Simulation summary

## MgTiCuZn (F-43m)
SCAN results
density of states within about 0.2 eV of the Fermi level: 0.475 states/eV per atom
mean Fermi velocity: 4.763 10⁵ m/s